Compound	Symmetry	Functional	k (film, λ = 248 nm)	Film n at 248 nm
monoclinic sodium nickel oxide	-	r2SCAN+U with the gap of HSE06, with independent particles	1.08	2.23
IrMnNi$_{2}$O$_{8}$	Cmmm, no. 65	r2SCAN, with independent particles	1.48	1.94
MoLa$_{3}$O$_{6}$	R$\bar{3}$, no. 148	r2SCAN+U with the gap of HSE06, with independent particles	0.22	2.60
B1 zirconium nitride	-	r2SCAN, with independent particles	0.71	2.68
γ-trititanium pentoxide	C2/c, no. 15	r2SCAN, with independent particles	0.90	2.79
TlMgY	P$\bar{6}$2m, no. 189	r2SCAN, with independent particles	2.40	1.50
UCrRbO$_{6}$	P2$_{1}$/c, no. 14	r2SCAN+U with the gap of HSE06, with independent particles	0.65	2.33
AgAsSe	Pnma, no. 62	r2SCAN+rVV10, with independent particles	1.56	1.88
Bi$_{10}$Sr$_{8}$O$_{27}$	R$\bar{3}$, no. 148	r2SCAN with the gap of HSE06, with independent particles	0.87	2.13
PdBa$_{2}$O$_{3}$	Immm, no. 71	r2SCAN+rVV10 with the gap of HSE06, with independent particles	0.54	2.40
scheelite-type yttrium chromate(V)	-	r2SCAN+U with the gap of HSE06, with independent particles	0.61	2.35
SnPtS	P2$_{1}$3, no. 198	r2SCAN with the gap of HSE06, with independent particles	2.35	2.16
WPd12	Im-3	r2SCAN, with independent particles	2.30	1.32
Sr2FeAlO6	P4/mmm	r2SCAN, with independent particles	0.42	1.59
monoclinic calcium carbide-III	-	r2SCAN with the gap of HSE06, with independent particles	0.32	2.47
V$_{3}$K$_{3}$O$_{8}$	P$\bar{3}$m1, no. 164	r2SCAN+U with the gap of HSE06, with independent particles	0.30	2.26